Calculated properties

Compound & Space group & Case & Theory & Result \\
\hline
triclinic AgCu19 & P-1 & Ni replacing Cu (site 9 of 10), 1 in every 38 substituted & DFT (r2SCAN) & density of electronic states g(E) within roughly 0.4 eV on either side of the Fermi level 0.300 states/eV per atom \\
orthorhombic Ga7P5As2 & Imm2 & Pb replacing Ga (site 4 of 4), 1 in every 14 substituted & SOGGA & calculated largest spacing between adjacent energy levels near the Fermi level 0.410 eV; calculated energy gap between occupied and unoccupied states 0.000 eV \\